Computed values

Crystal & System & Method & Remark & Segregation energy from its most stable form, off the lattice sites beside an empty Si site, in bulk NiSi2 (negative if bound) (most stable site) [eV] \\
\hline
C substitution for Si at the Σ11 (113)[1$\bar{1}$0] symmetric tilt GB in fluorite NiSi$_2$ & areal solute density 1/0.72 nm⁻² & DFT (r2SCAN) & not checked against measurements; the solute relaxes over 1 Å off that site & -1.91 \\